DFT results

Q: What does r²SCAN give for Ba2InAl4Ge3 [P-4m2]?
A: The dip position in the reflection spectrum is 700 nm and the minimum reflectance of the dip is 55 %.

Task: estimate the r²SCAN result for Ba3Zn2Ge2 [C2/m].
Answer: dip position in the reflection spectrum 440 nm and minimum reflectance of the dip 39 %

Task: estimate the r²SCAN result for ZnTi3N2 [P63/mmc].
Answer: dip position in the reflection spectrum 630 nm and minimum reflectance of the dip 53 %

Task: estimate the r²SCAN result for YCoNiB$_{2}$ [I$\bar{4}$m2, no. 119].
Answer: dip position in the reflection spectrum 520 nm and minimum reflectance of the dip 42 %

Q: What does r²SCAN give for UAs (uranium arsenide) [Pm$\bar{3}$m, no. 221]?
A: The dip position in the reflection spectrum is 400 nm and the minimum reflectance of the dip is 40 %.

Q: What does r²SCAN give for ScZrRhCu [F$\bar{4}$3m, no. 216]?
A: The dip position in the reflection spectrum is 460 nm and the minimum reflectance of the dip is 29 %.

Task: estimate the r²SCAN result for Hf2SeS2 [Immm].
Answer: dip position in the reflection spectrum 520 nm and minimum reflectance of the dip 21 %

Task: estimate the r²SCAN result for Sr2Ni4InAs3 [P-4m2].
Answer: dip position in the reflection spectrum 430 nm and minimum reflectance of the dip 27 %

Q: What does r²SCAN give for Li$_{15}$Si$_{4}$ [I$\bar{4}$3d, no. 220]?
A: The dip position in the reflection spectrum is 420 nm and the minimum reflectance of the dip is 35 %.

Q: What does r²SCAN give for Ti$_{2}$Fe$_{2}$Rh$_{2}$InAl [P$\bar{4}$m2, no. 115]?
A: The dip position in the reflection spectrum is 580 nm and the minimum reflectance of the dip is 47 %.

Task: estimate the r²SCAN result for CaPdSi [Pnma, no. 62].
Answer: dip position in the reflection spectrum 510 nm and minimum reflectance of the dip 33 %

Q: What does r²SCAN give for Ti$_{3}$NbB$_{4}$ [Amm2, no. 38]?
A: The dip position in the reflection spectrum is 480 nm and the minimum reflectance of the dip is 43 %.

Q: What does r²SCAN give for MgZrPd$_{2}$Zn$_{2}$ [P$\bar{3}$m1, no. 164]?
A: The dip position in the reflection spectrum is 530 nm and the minimum reflectance of the dip is 48 %.

Task: estimate the r2SCAN+rVV10 result for La$_{4}$AuAsS$_{2}$ [P2/m, no. 10].
Answer: dip position in the reflection spectrum 570 nm and minimum reflectance of the dip 18 %

Q: What does r²SCAN give for SrPtAsO$_{6}$ [P312, no. 149]?
A: The dip position in the reflection spectrum is 570 nm and the minimum reflectance of the dip is 9 %.

Task: estimate the r²SCAN result for Ta4Nb3W [Pmna].
Answer: dip position in the reflection spectrum 570 nm and minimum reflectance of the dip 48 %

Task: estimate the r²SCAN result for Sr$_{2}$Ag$_{3}$AlGe$_{4}$ [P$\bar{4}$m2, no. 115].
Answer: dip position in the reflection spectrum 550 nm and minimum reflectance of the dip 42 %

Q: What does r²SCAN give for Ni$_{3}$InSnS$_{2}$ [R$\bar{3}$m, no. 166]?
A: The dip position in the reflection spectrum is 460 nm and the minimum reflectance of the dip is 37 %.

Task: estimate the r²SCAN result for La$_{3}$Pd$_{8}$Zn [R3m, no. 160].
Answer: dip position in the reflection spectrum 610 nm and minimum reflectance of the dip 49 %

Q: What does r²SCAN give for SrPdCuAs$_{2}$ [P4/nmm, no. 129]?
A: The dip position in the reflection spectrum is 510 nm and the minimum reflectance of the dip is 21 %.

Q: What does r²SCAN give for La$_{2}$Pd$_{2}$Cu [Immm, no. 71]?
A: The dip position in the reflection spectrum is 510 nm and the minimum reflectance of the dip is 43 %.

Task: estimate the r²SCAN result for La$_{2}$Pt$_{4}$AuGe$_{3}$ [P$\bar{4}$m2, no. 115].
Answer: dip position in the reflection spectrum 600 nm and minimum reflectance of the dip 43 %

Q: What does r²SCAN give for Sc$_{2}$RuPt [P4/mmm, no. 123]?
A: The dip position in the reflection spectrum is 430 nm and the minimum reflectance of the dip is 38 %.

Q: What does r²SCAN give for Sr$_{2}$In$_{7}$Si [P$\bar{4}$m2, no. 115]?
A: The dip position in the reflection spectrum is 600 nm and the minimum reflectance of the dip is 56 %.